First-principles data

Cd5Pb3S6Te2 [Cm], P incorporated on the S sublattice (PS) (site 2 of 6), substitution level 1/12; HSE06 (remark: doubtful: it includes the strain energy of another functional's geometry); substitution energy 2.26 eV
YNbAsO [P4/nmm], (100) surface, 7.9 Å film; HSE06 (remark: doubtful: it includes the strain energy of another functional's geometry); surface energy 1.56 J/m2
Ag2CuPS4 (100) [I-4], thickness t = 13.8 Å; PET-OMAD-S+D3(BJ) (machine-learned potential); surface energy 0.80 J/m2
BaN3W [P1], C incorporated on the N sublattice (CN) (site 5 of 6), substitution level 1/18; r²SCAN+rVV10; net spin moment of the cell 1 μB; largest spin moment on one atom 0.167 μB
MgS2Te2Zn3 [Pmm2]; optPBE-vdW; volume 25.7 Å³/atom
TaNb3O10 [Pm]; r²SCAN; density 4.278 g/cm³; mean distance to the nearest neighbour 1.851 Å; lattice constant a 5.583 Å; lattice constant b 3.550 Å; lattice constant c 12.14 Å; β of the conventional cell 90.01 °
Bi2Sr3 [P-3m1]; r²SCAN; volume 40.9 Å³/atom
AgAuCuSn, (010) film, about 9 Å thick (on the ordered crystal's own axes); MGGAC; work function 4.59 eV
Al4NP3 [R3m], As incorporated on the P sublattice (AsP) (site 3 of 3), substitution level 1/12; LDA (remark: doubtful: it includes the strain energy of another functional's geometry); substitution energy 0.51 eV
AtH4N (110) [P-43m], thickness t = 15.4 Å; GGA-PBEsol; electron affinity 2.56 eV
AlNi2Pt6 [C2/m]; GGA-PBEsol; bulk modulus 253 GPa
MnPt7Si2 (100) [I4/mmm], thickness t = 7.9 Å; r²SCAN (remark: not the ground state); work function 5.07 eV